Sr2GeO4 (space group I4/mmm), -1% biaxial strain in the (001) plane
functional: PBEsol
average volume per atom: 12.8 Å³/atom

GaBP2 (space group P-4m2, tetragonal), (110) in-plane biaxial strain of +2.4%
functional: rSCAN
average volume per atom: 16.1 Å³/atom

BaSrLaRuO6 (space group R3)
functional: MACE-MPA-0 (machine-learned potential)
remark: not the ground state
average volume per atom: 15.7 Å³/atom

ZrTi2O6 (space group Cm, monoclinic)
functional: LDA+U
average volume per atom: 11.4 Å³/atom

BaCaZnAg (space group Amm2)
functional: PBEsol
average volume per atom: 30.0 Å³/atom

lutetium monoxide (space group P6_3/mmc, hexagonal)
functional: HSE06
average volume per atom: 13.1 Å³/atom

niobium iron antimonide half-Heusler, (001) in-plane biaxial strain of -2%
functional: r2SCAN
average volume per atom: 16.8 Å³/atom

Ag4Si (space group Cmmm, orthorhombic)
functional: HSE03
average volume per atom: 18.2 Å³/atom

ReB3 (space group R-3m)
functional: PET-MAD-S 1.6 (machine-learned potential)
average volume per atom: 8.9 Å³/atom

CaGaH5 (space group P21)
functional: HSE06
average volume per atom: 10.7 Å³/atom

Ba2Ti3MnAs4O2 (space group Fmmm, orthorhombic)
functional: PBEsol
average volume per atom: 18.9 Å³/atom

ordered Pt2Ge0.5Si0.5 (space group P4mm, tetragonal)
functional: r2SCAN
average volume per atom: 15.5 Å³/atom

rock-salt barium monoxide
functional: LDA
average volume per atom: 20.3 Å³/atom

PdNiGe2 (space group Pmc2_1, orthorhombic)
functional: HSE06
average volume per atom: 14.6 Å³/atom

K2Mg2Si2O7 (space group P-31m), at 1.5 GPa
functional: HSE06
average volume per atom: 11.2 Å³/atom

W2N (space group P63/mmc), +0.8% biaxial strain in the (0001) plane
functional: OFR2
average volume per atom: 12.2 Å³/atom